1. silicon (001) (clean, 2x1 reconstruction), band of the wag of SiH2 bonded to Ge and Si (mixed with the twist of SiH2 bonded to Ge and Si; one mode per cell) at the reacting site after the step Si2H6(g) → Si2H5* + H* (at the two atoms of one dimer (bare Si and bare Ge)), 2.4 nm² surface cell: DFT-PBEsol (remark: not checked against measurements; the product may have lower forms) out-of-plane IR intensity per cell 2.1 km/mol
2. amorphous SiO2 surface with 4.1 OH groups per nm², band of the Si-O stretch of OH bonded to Si (mixed with the Si-O stretch of O bonded to Hf and Si; motion of the slab's own bonds; 2 modes per cell) at the reacting site after the step O-H* + O-Hf(C5H5)(NMe2)2* → (O)2Hf(C5H5)(NMe2)* + HNMe2 (earlier: HfCp(NMe2)3 binds at O-H and loses NMe2 as HNMe2), 1.5 nm² surface cell: r²SCAN+rVV10 (remark: not checked against measurements; one small patch, and a learned potential made the glass; the product may have lower forms) out-of-plane IR intensity per cell 4.7 km/mol